Simulation summary

Compound & Symmetry & Case & Theory & Calculated smallest direct gap [eV] \\
\hline
rhombohedral BeCd2ZnSe4 & R3m & on the lattice of BeCd2ZnS4 & HSE & 2.217 \\
rhombohedral YTeF & R-3m & - & DSH & 1.974 \\